First-principles data

| formula | symmetry | method | result |
|---|---|---|---|
| Ti4InC2Sb | P-6m2, No. 187 | DFT (r2SCAN) | electron occupation of the 3d subshell per titanium atom 2.9; occupied Ti 3d band centre relative to EF -2.49 eV; electron occupation of the 5s subshell per indium atom 1.2; occupied In 5s band centre relative to EF -5.45 eV; electron occupation of the 5p subshell per indium atom 2.3; occupied In 5p band centre relative to EF -2.77 eV |
| Ra3Bi2O6 | I4/mmm, No. 139 | DFT (r2SCAN) | CBM effective mass 0.62 m_0 |
| BaLa2Cr2TiO9 | Cmmm | r²SCAN+U | first-neighbor distance r(Cr–O) 1.95 Å; first-neighbor distance r(Ti–O) 1.95 Å; first-neighbor distance r(La–O) 2.57 Å; first-neighbor distance r(Ba–O) 2.79 Å |
| C30H40CoN6 | P-1 | r²SCAN+rVV10 | m*_DOS (electrons) 9.7 m_0; effective DOS Nc (T = 300 K) 7.6e+20 cm⁻³; energy separation to the next conduction band of the same spin 0.87 eV; opposite-spin CB edge relative to the overall CB minimum 0.88 eV; valence-band density-of-states effective mass 9.8 m_0; effective density of states in the valence band at 300 K 7.7e+20 cm⁻³ |
| Mg8Pt2Au | Immm | DFT (r2SCAN) | first-neighbor distance r(Mg–Pt) 2.74 Å; Mg–Mg nearest-neighbor distance 2.78 Å; first-neighbor distance r(Mg–Au) 2.88 Å |
| TaNbMo4 | Cmmm | DFT (r2SCAN) | reflectivity at 450 nm 60 %; reflectivity at 550 nm 55 %; reflectivity at 633 nm 58 %; reflectivity at 650 nm 58 % |
| CaY2Zr3N6 | C2/m, No. 12 | DFT (r2SCAN) | ratio of absorption cross-section to particle volume for a small sphere suspended in water at wavelengths of 400 to 700 nm 8.5 μm²/μm³; ratio of absorption cross-section to particle volume for a small sphere suspended in water at wavelengths of 700 to 1350 nm 35 μm²/μm³ |
| Hf5Ru4Al | P4/mmm, No. 123 | DFT (r2SCAN) | electron occupation of the 5d subshell per hafnium atom 2.9; occupied Hf 5d band centre relative to EF -3.20 eV; electron occupation of the 4d subshell per ruthenium atom 7.4; occupied Ru 4d band centre relative to EF -3.16 eV; electron occupation of the 3p subshell per aluminum atom 2.3; occupied Al 3p band centre relative to EF -3.54 eV |
| Sm3Si2O8Cl | Pnma, No. 62 | DFT (r2SCAN) | principal component of the electric field gradient at the silicon site 2.50 ×10²¹ V/m²; quadrupole asymmetry parameter for silicon 0.87; principal component of the electric field gradient at the chlorine site -5.45 ×10²¹ V/m²; quadrupole asymmetry parameter for chlorine 0.77; magnitude of CQ(Cl) 10.8 MHz; highest NQR transition frequency for Cl 5.89 MHz |
| Ba5Pd3 | C2/m, No. 12 | DFT (r2SCAN) | D(EF) 0.62 per eV per atom |
| Sr2PdCuAl4 | Amm2, No. 38 | DFT (r2SCAN) | elastic stiffness C44 28.1 GPa; elastic stiffness C55 28.0 GPa; elastic stiffness C66 60.2 GPa |
| K2UTiSe4 | P2/m, No. 10 | r²SCAN+rVV10 | effective density of states in the valence band at 300 K 1.6e+20 cm⁻³; E(VB) − E(VB−1) in the spin channel of the valence-band maximum 0.08 eV; depth of the opposite-spin valence-band top below the VBM 1.59 eV |